Calculated properties

* BaCo₂Bi₂O (P4/mmm): DFT (PBEsol) volume 21.5 Å³ per atom